marcasite-type RuN₂
functional: r2SCAN
shear modulus: 181 GPa
tensile modulus: 454 GPa